Calculated properties

With r²SCAN, we obtain for gold-197 Mössbauer spectra of gold phosphide (AuP$_{3}$) in Pmmn a quadrupole splitting (Au) of -0.91 mm/s, a field gradient Vzz (Au) of -7.68 ×10²¹ V/m² and a field gradient's asymmetry (Au) of 0.87.

With r²SCAN, we obtain for gold-197 Mössbauer spectra of intermetallic Cu$_{5}$AuZn$_{6}$ in Cmmm a quadrupole splitting (Au) of 0.53 mm/s, a field gradient Vzz (Au) of 4.85 ×10²¹ V/m² and a field gradient's asymmetry (Au) of 0.47.

Calculations on iridium-193 Mössbauer spectra of intermetallic Mg$_{8}$IrCu$_{2}$ in C2/m with r²SCAN yield a quadrupole splitting (Ir) of -0.86 mm/s, a field gradient Vzz (Ir) of -5.37 ×10²¹ V/m² and a field gradient's asymmetry (Ir) of 0.50.

With r²SCAN, we obtain for gold-197 Mössbauer spectra of lanthanum silver gold germanide (La$_{2}$AgAuGe$_{2}$) in P3m1 a quadrupole splitting (Au) of 4.48 mm/s, a field gradient Vzz (Au) of 42.2 ×10²¹ V/m² and a field gradient's asymmetry (Au) of 0.00.

With r2SCAN+rVV10, we obtain for gold-197 Mössbauer spectra of AuH$_{3}$SBr$_{3}$ in Pc a quadrupole splitting (Au) of -1.75 mm/s, a field gradient Vzz (Au) of -16.5 ×10²¹ V/m² and a field gradient's asymmetry (Au) of 0.02.

With r2SCAN+rVV10, we obtain for the 197Au Mössbauer spectrum of YAuSnSe3 in Pnma a quadrupole splitting (Au) of -4.45 mm/s, a field gradient Vzz (Au) of -41.9 ×10²¹ V/m² and a field gradient's asymmetry (Au) of 0.05.

Calculations on iridium-193 Mössbauer spectra of intermetallic IrPdAl$_{2}$ in P4/mmm with r²SCAN yield a quadrupole splitting (Ir) of -1.55 mm/s, a field gradient Vzz (Ir) of -10.1 ×10²¹ V/m² and a field gradient's asymmetry (Ir) of 0.00.

With r²SCAN, we obtain for the 193Ir Mössbauer spectrum of Ba8IrPt2Ag in P2/m a quadrupole splitting (Ir) of -0.33 mm/s, a field gradient Vzz (Ir) of -2.00 ×10²¹ V/m² and a field gradient's asymmetry (Ir) of 0.67.

Calculations on gold-197 Mössbauer spectra of zirconium titanium gold nitride (Zr$_{2}$TiAuN) in P4/mmm with r²SCAN yield a quadrupole splitting (Au) of -0.94 mm/s, a field gradient Vzz (Au) of -8.86 ×10²¹ V/m² and a field gradient's asymmetry (Au) of 0.13.

With r²SCAN, we obtain for gold-197 Mössbauer spectra of intermetallic La$_{3}$Pd$_{7}$Au$_{2}$ in R$\bar{3}$m a quadrupole splitting (Au) of -2.97 mm/s, a field gradient Vzz (Au) of -28.0 ×10²¹ V/m² and a field gradient's asymmetry (Au) of 0.00.

With r²SCAN, we obtain for iridium-193 Mössbauer spectra of SrIrGe$_{2}$Si in I4mm a quadrupole splitting (Ir) of -0.53 mm/s, a field gradient Vzz (Ir) of -3.42 ×10²¹ V/m² and a field gradient's asymmetry (Ir) of 0.00.

Calculations on gold-197 Mössbauer spectra of intermetallic BaAgAu$_{2}$Sn in I$\bar{4}$m2 with r²SCAN yield a quadrupole splitting (Au) of 2.36 mm/s, a field gradient Vzz (Au) of 19.9 ×10²¹ V/m² and a field gradient's asymmetry (Au) of 0.86.